Computed values

crystal & symmetry & case & theory & remark & result & experiment \\
\hline
AlPd$_{6}$Ta & #123 & - & r2SCAN & - & cell length a 3.906 Å; lattice parameter c 7.786 Å & - \\
Al$_{4}$In$_{2}$As$_{3}$Sb$_{3}$ & #156 & Va$_{\mathrm{In}}^{×}$ (next to 4 As), 48 atoms per supercell & LDA & doubtful: the moment doesn't fit the electron count, so bands are partly filled on this k-mesh & theoretical largest spacing between adjacent energy levels near the Fermi level 0.223 eV; theoretical ε(lowest unoccupied) − ε(highest occupied) 0.000 eV & - \\
Sn$_{6}$Cu$_{3}$Au$_{2}$Co & #156 & - & r2SCAN & - & cell length a 4.138 Å; lattice parameter c 15.77 Å & - \\
Zn$_{4}$RuSc$_{2}$ & #129 & Ga$_{\mathrm{Zn}}$, sublattice concentration 1/16 & SevenNet-0 (machine-learned potential) & - & substitutional energy -0.4 eV & - \\
Al$_{2}$Hf$_{3}$(100) & #136 & thickness t = 3.7 Å & HSE06 & - & electron work function 4.0 eV & - \\
InSc$_{5}$YN$_{7}$ & #8 & Va$_{\mathrm{N}}^{×}$ (site 2 of 7), 28 atoms per supercell & HSE06 & - & theoretical largest spacing between adjacent energy levels near the Fermi level 0.995 eV; theoretical ε(lowest unoccupied) − ε(highest occupied) 0.000 eV & - \\
SnIn(11-20) & #187 & thickness t = 9.7 Å & HSE06 & - & theoretical band gap E$_{g}$ 0.0 eV & bulk SnIn (phase not stated): band gap 0 eV (a metal, no gap) \\
CoSi4 & P3121 & Ge substituting for Si (site 2 of 3), 1 in 24 & HSE06 & - & average DOS within approximately ±0.4 eV of the Fermi level 0.178 states/eV per atom & - \\
GaBa & #139 & - & PBEsol & - & average DOS within approximately ±0.4 eV of the Fermi level 0.713 states/eV per atom & - \\
Sn$_{4}$Ge$_{6}$SiC & #8 & - & PBEsol & - & average DOS within approximately ±0.4 eV of the Fermi level 0.148 states/eV per atom; Hill shear modulus 36.22 GPa; polycrystalline Young's modulus (Hill) 91.43 GPa; highest Gamma-point phonon wavenumber of the calculated cell 562.2 1/cm; energy of mixing ΔE$_{mix}$ (reference states: Sn$_{2}$Ge$_{3}$C and Sn$_{2}$Ge$_{3}$Si, both in space group Imm2) 7.837 meV/atom; polycrystalline Poisson's ratio ν (Hill average) 0.262 & - \\
Pt$_{4}$CoFe$_{5}$ & #47 & - & EAM (force field) & - & compression modulus 193 GPa & - \\
InAgMg$_{2}$Se$_{4}$ & #121 & - & PET-MAD-S 1.6 (machine-learned potential) & - & volume 27 Å3/atom & - \\
AlIn$_{3}$ScN$_{5}$ & #44 & - & MACE-MPA-0 (machine-learned potential) & without LO-TO splitting & highest Γ-point phonon frequency 634 1/cm & - \\
Sn$_{2}$AlMgSr & #119 & Sn$_{\mathrm{i}}^{×}$, 45 atoms per supercell & vdW-DF-C09 & - & average DOS within approximately ±0.4 eV of the Fermi level 0.362 states/eV per atom & - \\
VMgO$_{3}$(010) & #63 & thickness t = 20.3 Å & r²SCAN+rVV10 & - & surface energy σ 1.0 J m-2 & - \\
SnIrNb$_{6}$ & #200 & Sb$_{\mathrm{Sn}}$, sublattice concentration 1/4 & LAK & - & average DOS within approximately ±0.4 eV of the Fermi level 0.959 states/eV per atom & - \\
Zr2GaSb3 & P-4m2 & neutral Zr-on-Sb antisite (9-fold site), 24-atom cell & r2SCAN & - & average DOS within approximately ±0.4 eV of the Fermi level 0.493 states/eV per atom & - \\
Sc3In3Al2N8 & P3m1 & - & HLE16 & - & theoretical largest spacing between adjacent energy levels near the Fermi level 2.495 eV; theoretical ε(lowest unoccupied) − ε(highest occupied) 2.495 eV & - \\
Mg2GeSiN4 & Pmn21 & - & PBEsol & - & Hill shear modulus 84.01 GPa; polycrystalline Young's modulus (Hill) 215.7 GPa; polycrystalline Poisson's ratio ν (Hill average) 0.284; longitudinal sound speed in the polycrystalline material 8.539 km/s; polycrystalline transverse sound velocity 4.692 km/s & - \\
WZnN$_{2}$ & #194 & - & PET-OMat-S (machine-learned potential) & - & Hill shear modulus 70.42 GPa; polycrystalline Young's modulus (Hill) 194.8 GPa; C11 506.8 GPa; C12 230.7 GPa; C13 136.0 GPa; C33 494.0 GPa & - \\
Mg$_{2}$SrBaSi$_{2}$ & #99 & Mg$_{\mathrm{Ba}}^{×}$, 24 atoms per supercell & rSCAN & - & average DOS within approximately ±0.4 eV of the Fermi level 0.128 states/eV per atom & - \\
Al$_{2}$SiSe & #122 & - & LDA & - & hole conductivity effective mass (directional harmonic mean) 0.554 m_e & - \\
RhFeS$_{4}$(010) & #14 & thickness t = 8.2 Å & HSE06 & doubtful: it includes the strain energy of another functional's geometry & surface energy σ 0.5 J m-2 & - \\
GaRhU & #189 & Pb$_{\mathrm{Ga}}$, with 11.1% lead & TM & - & average DOS within approximately ±0.4 eV of the Fermi level 1.331 states/eV per atom; spin polarization near the Fermi level 50.13 %; net spin magnetic moment per cell 16.76 μB; largest single-site spin moment (m$_{max}$) 1.924 μB & - \\
MoUN$_{4}$ & #123 & - & HSEsol & - & volume 10 Å3/atom & - \\
EuMgBi2 & Fmmm & - & PBEsol & - & volume 29 Å3/atom & - \\
Al$_{2}$PtCo$_{2}$IrTi$_{2}$ & #115 & Va$_{\mathrm{Ir}}^{×}$, 32 atoms per supercell, pure elements as reference & PBEsol & - & formation energy E$_{f}$ 2.0 eV & - \\
Ca3Lu4O9 & R3 & neutral Lu vacancy (site 1 of 4), 32-atom cell, from the pure elements & HSE06 & doubtful: it includes the strain energy of another functional's geometry & formation energy E$_{f}$ 13.6 eV & - \\
double perovskite calcium magnesium tungstate(010) & - & thickness t = 8.3 Å & PBEsol & - & surface energy σ 1.4 J m-2 & - \\
CdZr & #129 & - & r2SCAN & - & average DOS within approximately ±0.2 eV of the Fermi level 0.692 states/eV per atom; ⟨v$_{F}$⟩ 4.049 10⁵ m/s & - \\
AlGa$_{3}$N$_{2}$As$_{2}$(010) & #8 & thickness t = 7.1 Å & HISS+SOC & doubtful: this k-mesh is coarse for a metal & IP 5.5 eV & - \\
Si$_{3}$GeSn$_{2}$ & #156 & P$_{\mathrm{Sn}}$ (site 1 of 4), sublattice concentration 1/12 & r2SCAN & - & cell length a 4.092 Å; lattice parameter c 20.45 Å; average nearest-neighbor distance at the 4-coordinate dopant site 2.515 Å; per-atom volume change ΔV/V$_{0}$ -1.450 % & - \\